Q: What does HSE06 give for a carbon–magnesium defect pair (C_N–Mg_Al) in wurtzite AlN (charge -1, spin 1/2, about C3v symmetry, nucleus: N with 3 Al at 1.84 to 1.86 Å and 1 Mg at 2.01 Å, 3.34 Å from the atom with the most spin, mean of 3 alike)?
A: The ¹⁴N principal hyperfine coupling constant (smallest in magnitude) is 1.82 MHz, the ¹⁴N A-tensor eigenvalue of intermediate magnitude is 1.83 MHz, the A(¹⁴N) principal value (largest in magnitude) is 5.74 MHz and the core polarisation term of the ¹⁴N isotropic HFCC is -1.16 MHz.